Calculated properties

[r²SCAN+rVV10] thallium lanthanum uranium sulfide Tl₃La₃US₈ (R3̄m): energy separation to the next valence band of the same spin = 0.04 eV